First-principles data

PBEsol run on 5H-CaAlSi, Ge-for-Si substitution (site 3 of 3), 1 in 20 finished: ΔE_sub = -0.23 eV
vdW-DF2 run on LiAgSb2O4 (Pm) finished: electron effective mass m* = 1.47 m_0
r2SCAN run on AlNb2W5 (Pm) finished: θ_D from the mean sound velocity = 346.1 K
r2SCAN run on GaAlSe3, neutral missing Al atom in a sheet, 60-atom cell (remark: doubtful) finished: workfunction = 6.18 eV
r2SCAN run on FeSi4P4 (P1), Rh-for-Fe substitution, 1 in 4 finished: length of lattice vector a = 4.894 Å, cell length b = 5.572 Å, c-axis length = 6.098 Å, average distance from the dopant site to its 6 nearest neighbors = 2.395 Å, change in cell volume per atom = 1.455 %
optB88-vdW run on MoPt3Cu2(101) (P4/mmm), 8.0 Å film finished: workfunction = 5.24 eV
PBEsol+D3(BJ) run on Cs2TeCl4Br2 (I4/mmm), (100) surface, 7.5 Å film finished: valence band maximum below the vacuum level = 6.33 eV
HISS+SOC run on NaSr3Sb2H(100) (Immm), 11.8 Å film (remark: doubtful: it includes the strain energy of another functional's geometry) finished: surface energy = 0.94 J/m^2
r2SCAN run on PtAs (P-3m1), Cu substituting for Pt, 1 in 18 finished: DOS within ~0.4 eV of E_F = 0.374 states/eV per atom
rMS-RPBEl run on CaO4Cl2 (Ccce), 2D sheet, 2 layers finished: conduction band minimum below the vacuum level = 1.09 eV
TASK run on HfGeO4(100) (I41/amd), 10.0 Å film finished: theoretical energy band gap = 5.16 eV
PET-OMat-S (machine-learned potential) run on CuRhAl3 (P3m1) finished: volume per atom = 15.3 A^3/atom
LDA run on ordered Mg0.5Cd0.5S0.5Se0.5(010) (Cm), 4.2 Å film finished: conduction band minimum below the vacuum level = 3.75 eV
r2SCAN run on Cu2ZrS3, neutral Cu-on-S antisite (next to 3 Cu and 1 Zr) in a sheet, 36-atom cell finished: z_max − z_min of the atomic positions = 3.187 Å, average nearest-neighbor outward relaxation at the defect site = 0.016 Å, maximum host-atom displacement = 0.248 Å
HSE06 run on CaPd6Cu6 (C2/m), neutral Cu vacancy (site 2 of 2), 26-atom cell, from the pure elements (remark: doubtful: it includes the strain energy of another functional's geometry) finished: energy of formation = 1.11 eV
HSE06 run on NaAgGa2S4 (I-4), neutral Ag-on-Ga antisite defect (site 1 of 2), 32-atom cell finished: theoretical largest eigenvalue gap in the neighborhood of the Fermi level = 2.248 eV, theoretical HOMO-LUMO gap = 0.000 eV, net μ_spin per cell = 2 μB, maximum local spin moment = 0.277 μB
MS1 run on Y6In2C (Fm-3m), P substituting for C, 1 in 4 finished: DOS within ~0.4 eV of E_F = 0.695 states/eV per atom
rVV10 run on AgSeO3 (P21/m) finished: volume per atom = 14.7 A^3/atom
r2SCAN run on Cs2RuCl6(110) (Fm-3m), 14.3 Å film finished: maximum local spin moment = 1.462 μB
HSE06 run on ordered Ta1.25Nb0.75C (Cm) finished: DOS within ~0.4 eV of E_F = 0.207 states/eV per atom
r2SCAN run on dittmarite-type KH2MnPO5(100), 8.5 Å film (remark: not the ground state) finished: surface energy = 0.58 J/m^2
HSE06 run on CaY8(110) (I4/mmm), 22.6 Å film finished: DOS within ~0.2 eV of E_F = 1.655 states/eV per atom
PBEsol run on Sr2HfPt4Ge3 (C222), Co substituting for Pt (site 1 of 3), 1 in 12 finished: ΔE_sub = 0.79 eV
r2SCAN+SOC run on Zr2WMoS8 (Pmm2) finished: DOS within ~0.4 eV of E_F = 0.503 states/eV per atom